Calculated properties

[r2SCAN] KLi2SbS4 in I-42m: mh* along the heaviest direction = 2.78 m0, splitting between the top two valence bands at the VBM = 0.05 eV, minimum vertical separation between the two lowest conduction bands near the CBM = 1.66 eV, minimum energy spacing between the highest and second-highest valence bands near the band edge = 0.03 eV, energy of the lowest opposite-spin conduction state above the conduction band minimum = 0.00 eV, magnitude of the exchange splitting of the valence band edge = 0.00 eV